Computed values

[HISS] substitutional Si at the C site near the interface between SiO2 and the polar faces of 4H-SiC, site bound to 4 Si in 4H-SiC, 3.8 Å from interface 1, where its (0001) silicon face meets SiO2 (remark: one site in one model; the same calculation in HSE06 missed its lab check): Fermi level above the 4H-SiC VBM at which charge states +1 and 0 have equal formation energy = 0.40 eV